{"compound": "Sr2FeWO6", "space_group": "P-1", "method": "r2SCAN+U", "ΔE_f [eV/atom]": -2.68}
{"compound": "ScHf3Ni12", "space_group": "P4/mmm, No. 123", "method": "r2SCAN meta-GGA", "ΔE_f [eV/atom]": -0.46}